DFT results

r²SCAN run on Sr2Ru7B8 in P42/m finished: average Bader charge of Sr = 1.38 e, average Bader charge of Ru = -0.14 e, average Bader charge of B = -0.22 e
r²SCAN run on tarapacaite (CrK2O4) finished: average Bader charge of K = 0.88 e, average Bader charge of Cr = 2.15 e, average Bader charge of O = -0.98 e
r2SCAN+rVV10 run on Ga2Ca3Sb4 in Pnnm finished: average Bader charge of Ca = 1.41 e, average Bader charge of Ga = 0.32 e, average Bader charge of Sb = -1.22 e
r2SCAN+U run on Ba3Fe2HfO8 in P-3m1 finished: average Bader charge of Ba = 1.58 e, average Bader charge of Fe = 1.75 e, average Bader charge of Hf = 2.67 e, average Bader charge of O = -1.36 e